{"compound": "W2O2Cl5F", "space_group": "C2/m", "method": "DFT-LDA", "remark": "doubtful: it includes the strain energy of another functional's geometry", "energy of mixing from WOF3 and WOCl3 in the Cmcm structure [meV/atom]": -30.32}
{"compound": "W2O2Cl3F3", "space_group": "Pm", "method": "r2SCAN meta-GGA", "remark": "doubtful: it includes the strain energy of another functional's geometry", "energy of mixing from WOF3 and WOCl3 in the Cmcm structure [meV/atom]": -55.80}